DFT results

crystal, case, functional, remark, result
H2O* + F* → HF* + OH* on W(110), -, RPBE//rev-vdW-DF2, not checked against measurements, "energy change of the surface reaction, each species adsorbed on its own 0.37 eV"
OH-terminated amorphous SiO2 (4.1 OH nm⁻²), "reaction O-[C5H13O2Si]* + HfCp2Me2 → O-Hf(C5H5)2Me* + [C5H13O2Si]Me (HfCp2Me2 = bis(cyclopentadienyl)dimethylhafnium) at a full inhibitor layer of trimethoxy(propyl)silane (bound by Si(nPr)(OMe)3 + H* → SiC5H13O2* + CH4O; 2.8 per nm²), less one molecule per cell,, surface cell area 1.45 nm²", rev-vdW-DF2//r²SCAN+rVV10, not checked against measurements; one patch of a glass that a learned potential made; the slab has a lower form, ΔE_rxn (separated reactants → adsorbed products) -0.16 eV; reaction energy from the separated reactants to the separated products -0.40 eV
the reaction CH3NH* → CH2NH* + H* on Si-terminated TiSi(210) (axes b < c < a), -, RPBE//rev-vdW-DF2, not checked against measurements, "energy change of the surface reaction, each species adsorbed on its own 0.71 eV"
reaction Rh(CH3CH(CH2)CH3)F* → Rh(CH3CH(CH2)CH3)* + F* on Al/Rh-terminated RhAl(110), -, RPBE//rev-vdW-DF2, this method puts whole depositions too far uphill, "energy change of the surface reaction, each species adsorbed on its own -0.59 eV"
"acac loss from adsorbed MoO(acac), giving MoO* + acac*, on Mo(321)", acac: acetylacetonate, rev-vdW-DF2, this method puts whole depositions too far uphill, "energy change of the surface reaction, each species adsorbed on its own 0.17 eV"
reaction CCCC* → 2 C2* on Al-terminated θ-CuAl2(001), -, RPBE//rev-vdW-DF2, not checked against measurements, "energy change of the surface reaction, each species adsorbed on its own 0.22 eV"
the reaction Ti(CH3CH(CH3)O)4(NH)* + H* → Ti(CH3CH(CH3)O)3(NH)* + CH3CH(CH3)OH* on N/Ti-terminated TiN(100), -, r²SCAN+rVV10//rev-vdW-DF2, this method puts whole depositions too far uphill, "energy change of the surface reaction, each species adsorbed on its own 0.51 eV"
MoO2Br2* → MoO2Br* + Br* on the Si-terminated tetragonal MoSi2(112) surface, -, optB88-vdW//rev-vdW-DF2, this method puts whole depositions too far uphill; the surface itself rearranges, "energy change of the surface reaction, each species adsorbed on its own -1.01 eV"
bond scission of adsorbed HCN that gives CH* and N* on ruthenium (0001), -, optB88-vdW//rev-vdW-DF2, not checked against measurements, "energy change of the surface reaction, each species adsorbed on its own -1.12 eV"
"loss of one H atom from adsorbed CH3N(CH2)CCH2 to the surface, forming CH2CN(CH2)CH2* and H*, on Si-terminated NiSi2(111)", -, rev-vdW-DF2, not checked against measurements, "energy change of the surface reaction, each species adsorbed on its own 0.17 eV"
reaction Ta((CH3)3CN)(N(CH3)2)3* → Ta(CH3C(CH2)(CH3)N)(N(CH3)2)3* + H* on Al-terminated Al3Ta(110), -, r²SCAN+rVV10//rev-vdW-DF2, this method puts whole depositions too far uphill, "energy change of the surface reaction, each species adsorbed on its own 0.21 eV"
SiF* + H* → HF* + Si* on an Si-terminated Mo3Si(110) slab, -, optB88-vdW//rev-vdW-DF2, not checked against measurements, "energy change of the surface reaction, each species adsorbed on its own 1.01 eV"
the reaction TiCl* → Ti* + Cl* on Si-terminated C49-TiSi2(021) (axes a < c < b), -, rev-vdW-DF2, this method puts whole depositions too far uphill, "energy change of the surface reaction, each species adsorbed on its own 0.67 eV"
reaction Rh(cod)* → Rh(cyclo[CCH2CH2CHCHCH2CH2CH])* + H* on Rh(211), "cod: 1,5-cyclooctadiene", rev-vdW-DF2, this method puts whole depositions too far uphill, "energy change of the surface reaction, each species adsorbed on its own -0.23 eV"
bond cleavage in CH3CH* yielding CH3C* and H* on the Mo/N-terminated (001) facet of β-phase Mo2N, -, RPBE//rev-vdW-DF2, not checked against measurements, "energy change of the surface reaction, each species adsorbed on its own -0.54 eV"
reaction AlH(CH3)2* + NiCl2* → AlH(CH3)2Cl* + NiCl* on the Al/Ni-terminated NiAl(110) surface, -, optB88-vdW//rev-vdW-DF2, this method puts whole depositions too far uphill, "energy change of the surface reaction, each species adsorbed on its own 0.36 eV"
surface reaction cyclo[CH(SiH)CHCHCHCH]* → (C5H5)* + SiH* over the Co/Si-terminated (100) plane of CoSi, -, RPBE//rev-vdW-DF2, not checked against measurements, "energy change of the surface reaction, each species adsorbed on its own 0.18 eV"
Si3H8* + Cl* -> SiH3SiH2SiH2* + HCl* step on the Si-terminated CoSi2(111) slab, -, r²SCAN+rVV10//rev-vdW-DF2, "not checked against measurements; an adsorbed state has a lower form, perhaps behind a barrier; a pose with a barely broken bond is lower", "energy change of the surface reaction, each species adsorbed on its own 0.08 eV"
bond scission of adsorbed CCCHCHO that gives CHCHCC* and O* on copper (111), -, RPBE//rev-vdW-DF2, not checked against measurements, "energy change of the surface reaction, each species adsorbed on its own 1.19 eV"
OH-terminated amorphous HfO2 (6.7 OH nm⁻²), "reaction O-H* + Zr(NMe2)4 → O-Zr(NMe2)3* + HNMe2 (Zr(NMe2)4 = tetrakis(dimethylamido)zirconium), surface cell area 1.19 nm²", HSE06-D3(BJ)//r²SCAN+rVV10, not checked against measurements; one patch of a glass that a learned potential made, ΔE_rxn (separated reactants → adsorbed products) -2.20 eV; reaction energy from the separated reactants to the separated products -1.09 eV; net reaction energy with reactants and products at infinite separation and the surface annealed -2.24 eV; desorption energy of the gaseous by-product 1.12 eV
reaction Al(acac)(CH3)* → Al(acac)* + CH3* on Ni(111), acac: acetylacetonate, RPBE//rev-vdW-DF2, this method puts whole depositions too far uphill, "energy change of the surface reaction, each species adsorbed on its own -0.65 eV"
"H-covered Si(001)-(2×1) with rebonded SB step edges, apart from the reacting sites", "reaction SiH3* + H* → SiH2* + H2(g) (elimination from an adsorbed fragment; the group's H leaves with the other site's H) at two neighbouring rebonded atoms at a step's foot (Si-SiH3 and Si-H), 4.73 nm² supercell", HSE06-D3(BJ)//r²SCAN+rVV10 with a ωB97M-V cluster correction, not checked against measurements, "energy of reaction to the separated products 1.37 eV; reaction energy, final state = products on the surface before desorption 1.29 eV; desorption energy of the gaseous product 0.08 eV"
OSiO* dissociation to SiO* + O* on the NiSi(111) surface exposing both Ni and Si, -, optB88-vdW//rev-vdW-DF2, not checked against measurements, "energy change of the surface reaction, each species adsorbed on its own -0.04 eV"
reaction AlBr* → Al* + Br* on Al-terminated γ-TiAl(110), -, rev-vdW-DF2, this method puts whole depositions too far uphill, "energy change of the surface reaction, each species adsorbed on its own 0.79 eV"
"Si0.5Ge0.5(100)-(2×1), with one H on each dimer atom", "reaction Si-H* + HfCl4 → Si-Cl* + HfHCl3, 1.22 nm² cell", HSE06-D3(BJ)//r²SCAN+rVV10, not checked against measurements; one random arrangement of the alloy, ΔE_rxn (separated reactants → adsorbed products) 0.25 eV; reaction energy from the separated reactants to the separated products 1.08 eV; desorption energy of the gaseous by-product 0.83 eV
a-Si3N4 surface bearing 4.3 NH2 groups and 4.3 NH groups per nm², "reaction N-H* + HfCp2Me2 → N-Hf(C5H5)2Me* + CH4 (HfCp2Me2 = bis(cyclopentadienyl)dimethylhafnium) at a full inhibitor layer of acetic acid (bound by AcOH + NH2* → C2H3O2* + NH3; 4.3 per nm²), surface cell area 1.16 nm²", optB88-vdW//r²SCAN+rVV10, not checked against measurements; its edge-sharing tetrahedra may be unusually reactive; one patch of a glass that a learned potential made; the slab has a lower form, ΔE_rxn (separated reactants → adsorbed products) 0.58 eV; reaction energy from the separated reactants to the separated products -0.60 eV
Al(CH3)Cl* dissociation to Al(CH3)* + Cl* on the CoAl(110) surface exposing both Al and Co, -, r²SCAN+rVV10//rev-vdW-DF2, this method puts whole depositions too far uphill; the slab's lower magnetic state isn't used, "energy change of the surface reaction, each species adsorbed on its own -0.36 eV"
reaction W(N(CH3)2)* → W(CH3NCH2)* + H* on Si-terminated tetragonal WSi2(112), -, RPBE//rev-vdW-DF2, this method puts whole depositions too far uphill, "energy change of the surface reaction, each species adsorbed on its own -0.02 eV"
CHOH* dissociation into CH* and OH* on Ir(211), -, rev-vdW-DF2, not checked against measurements, "energy change of the surface reaction, each species adsorbed on its own -0.69 eV"
a-SiOCN containing 11 at.% H (Si40O40N18C10H14 cell), "reaction Si-N + H2 → Si-H + H-N of one molecule with one Si-N bond, a single 1.71 Å bond taken as typical, Si under attack has 1 Si–O and 3 Si–N bonds, leaving N bridges 3 Si with angles of 117° and 135° to the attacked bond", PBE0-D3(BJ) on r²SCAN+rVV10 geometries, the same calculation in r2SCAN+rVV10 missed its lab check on reaction energies; the glass is a bond-switching model; the attacked bond doesn't fully break, ΔEr with respect to the isolated gas molecule and the empty glass host (exothermic if < 0) 1.93 eV
bare anatase TiO2(101), "etch step *OH + *OH → *O + H2O(g) (H2O forming from OH and a neighbouring OH; once the site has reacted with 2 HF), 1.16 nm² cell", HSE06-D3(BJ)//r²SCAN+rVV10, not checked against measurements; other bonds change too; the initial surface may have a lower form, "ΔE_rxn (separated products, best site found) 0.93 eV"
fluorinated silica glass (SiOF) at 7 at.% F (simulated as Si36F8O68), "reaction Si-O + HCl → Si-Cl + H-O of one molecule with one Si-O bond, averaged over 3 representative bonds", r²SCAN+rVV10, this method missed its lab check on reaction energies; the glass is a bond-switching model; at some sites the attacked bond doesn't fully break, ΔEr with respect to the isolated gas molecule and the empty glass host (exothermic if < 0) 0.91 eV